DFT results

crystal & space group & case & functional & density of states within about 0.2 eV of the Fermi level [states/eV per atom] \\
\hline
NbTi$_{3}$MoN$_{5}$ & I4mm & lattice fixed to that of HfTi$_{3}$NbN$_{5}$ & LAK & 0.521 \\
GeHgSTe & P4/mmm & - & RPBE & 0.248 \\